DFT results

formula & symmetry & functional & DOS at E$_F$ [per eV per atom] \\
\hline
La$_2$Sn$_3$Bi$_3$ & Pmmm & r2SCAN+rVV10 & 0.70 \\
CuFe$_3$Cr$_8$S$_{16}$ & P$\bar{4}$m2 & r2SCAN meta-GGA & 0.29 \\
Ag$_2$Au$_9$Ga$_4$ & P$\bar{3}$m1 & r2SCAN meta-GGA & 0.33 \\
Pd$_4$Cu$_3$Sn & P4/mmm & r2SCAN meta-GGA & 0.28 \\
GdCo$_2$In & Pmma & r2SCAN meta-GGA & 0.60 \\
LiRhPdIn & F-43m & r2SCAN meta-GGA & 0.26 \\
MgGaAl & P$\bar{6}$m2 & r2SCAN meta-GGA & 0.32 \\
Ti$_3$CoRh$_2$ & P4/mmm & r2SCAN meta-GGA & 0.90 \\
Ca$_3$MgPd$_8$ & R3m & r2SCAN meta-GGA & 0.60 \\
Ca4RhGa & C2/c & r2SCAN meta-GGA & 0.37 \\
NiRu$_2$Pt & Pmm2 & r2SCAN meta-GGA & 0.90 \\
MgHfTa & Cmme & r2SCAN meta-GGA & 0.89 \\